Crystal	System	Functional	Remark	Binding energy (positive if bound) relative to a free S atom (Fermi level at the VBM of amorphous InGaZnO4) [eV]	Binding energy (positive if bound) relative to a free S atom (Fermi level at mid-gap of amorphous InGaZnO4) [eV]
V_O + S near the interface of a-SiO2 on a-InGaZnO4	1.3 Å into the amorphous InGaZnO4 from interface 1	HSE06 hybrid DFT	one site in one model; a lower structure may be missing; the passivant doesn't stay bonded at the defect; includes a wider rearrangement of the stack; an unsure charge correction; its depth differs with its charge; not checked against measurements	10.88	5.63